DFT results

crystal  space group  case  theory  theoretical E_gap [eV]  expt.
27R-SiC  R3m  +3% biaxial strain in the (0001) plane  rev-vdW-DF2  1.86  unstrained SiC (6H): band gap 3.02 eV (at low temperature)